## Te36 Zr19 (P-3m1)
r2SCAN meta-GGA results
magnetic moment per atom: 0.0 μB per atom

## ordered Ga0.5Al0.5AsO4 (P-1)
r2SCAN meta-GGA results
magnetic moment per atom: 0.0 μB per atom

## Cl2 La2 O7 Ta2 (P42/m)
DFT (PBEsol) results
magnetic moment per atom: 0.0 μB per atom

## CuHgAlSe3 (C2221)
r²SCAN+rVV10 results
magnetic moment per atom: 0.0 μB per atom

## O6 Sc2 Te1 (P42/mnm)
HSE06 hybrid DFT results
magnetic moment per atom: 0.0 μB per atom

## Np1 Te3 (P21/m)
r²SCAN+rVV10 results
magnetic moment per atom: 0.0 μB per atom

## C4 Si3 (P42/mnm)
HSE06 hybrid DFT results
magnetic moment per atom: 0.0 μB per atom

## Al1 Be2 Cu1 O4 (R-3m)
r²SCAN+U results
magnetic moment per atom: 0.0 μB per atom

## Hf1 Si6 Zr11 (Fmm2)
r2SCAN meta-GGA results
magnetic moment per atom: 0.0 μB per atom

## Ni11 Rh1 Sr8 (P-3m1)
r²SCAN+rVV10 results
remark: the magnetic order is undecided
magnetic moment per atom: 0.1 μB per atom

## Li2CaZrF8 (I-4)
HSE06 hybrid DFT results
magnetic moment per atom: 0.0 μB per atom

## Ta3InC2 (P63/mmc)
r2SCAN meta-GGA results
magnetic moment per atom: 0.0 μB per atom

## B20 CoSi
DFT (PBEsol) results
magnetic moment per atom: 0.0 μB per atom

## Cs6Cu12ScTi2Mo2ReTe8Se12S4 (C2)
r2SCAN meta-GGA results
magnetic moment per atom: 0.0 μB per atom

## Ag3 O4 Th1 (Pm-3n)
r2SCAN meta-GGA results
magnetic moment per atom: 0.0 μB per atom

## Nb4 Ni5 O15 (P-3)
HSE06 hybrid DFT results
magnetic moment per atom: 0.0 μB per atom